- free-standing WSi2N4 monolayer with Si at the W site: r2SCAN+rVV10 (remark: such values missed their lab check) (+/0) thermodynamic transition level above the valence band edge -0.10 eV, (+/0) thermodynamic transition level below the conduction band edge 2.34 eV, CTL (+1/0) w.r.t. vacuum -5.32 eV, (0/-) thermodynamic transition level above the valence band edge 0.80 eV, (0/-) thermodynamic transition level below the conduction band edge 1.44 eV, CTL (0/-1) w.r.t. vacuum -4.42 eV